compound, space group, method, remark, result, experiment
Ti4AuC2Bi, P-6m2, r2SCAN, -, energy width ΔE of the hyperbolic window 0.00 eV; average imaginary part of the interband relative permittivity (800–2500 nm) 46, -
C₂₄H₄₂Br₂N₂S₂Si₂, "P1̄, #2", r2SCAN+rVV10, -, electron effective mass me* at 9° to [110] 4.5 m_0; electron effective mass me* at 13° to [11̄0] 17 m_0, -
AlBa₂Ge, "Amm2, #38", r2SCAN, -, average atomic basin volume of barium from Bader analysis 33.1 Å3; average atomic basin volume of aluminum from Bader analysis 31.8 Å3; average atomic basin volume of germanium from Bader analysis 42.9 Å3, -
BrSSm, "Pmmn, #59", r2SCAN+rVV10, 4f levels left out, hull distance 48 meV per atom; volumetric mass density 4.79 g/cm³, "BrSSm (monoclinic, P21/c): density 5.35 g/cm³ (X-ray density)"
CaNi₂Sr, "Amm2, #38", r2SCAN, -, optical absorption per unit volume of a small spherical particle in water between 400 and 700 nm 18 μm²/μm³; optical absorption per unit volume of a small spherical particle in water between 700 and 1350 nm 7.4 μm²/μm³, -
BaLa3Ru, Pmmm, r2SCAN, -, distance between the nearest lanthanum and ruthenium atoms 2.83 Å; distance between the nearest barium and lanthanum atoms 4.21 Å, -
CeCd3As3, Cmcm, r2SCAN+rVV10 shifted to the HSE06 gap, -, calculated absorption onset energy minus bandgap 0.04 eV; absorption threshold for vertical transitions at α = 10 μm⁻¹ 1.98 eV; coefficient of direct absorption for 589 nm light 14 per μm; limiting efficiency of a 0.5-micrometre-thick solar cell based on the direct absorption spectrum 31.6 %, -
BiPdPt₂, "Imma, #74", r2SCAN, -, DOS at EF with SOC 0.67 per eV per atom, -
Au₄HfZr, "P4/mmm, #123", r2SCAN, -, "ε″ (interband, 0.5 eV) 30; ε″ (interband, 0.75 eV) 27; ε″ (interband, 1 eV) 25; ε″ (interband, 1.25 eV) 22; ε″ (interband, 1.5 eV) 18; ε″ (interband, 2 eV) 18", -
FMoO, "P3m1, #156", r2SCAN+U+rVV10, -, valence-band hole effective mass within the ab plane 6.4 m_0, -
AgAuGaSc, "F4̄3m, #216", r2SCAN, -, free-carrier plasma energy without interband screening 5.00 eV; lowest plasmon excitation energy 12.53 eV; −Re(ε)/Im(ε) at a wavelength of 633 nm 0.81; αs (opaque sample) 39 %; T_lum (film thickness 10 nm) 29 %; average imaginary part of the interband relative permittivity (800–2500 nm) 27, -
BaY₅Zn₆, "Cmmm, #65", r2SCAN, -, real relative permittivity (n² − k²) at 633 nm -0.19; imaginary part of the relative permittivity at 633 nm 18, -